Computed values

SevenNet-l3i5 (machine-learned potential) run on CuAgGeS3 [Cm] finished: E_form = -0.3 eV per atom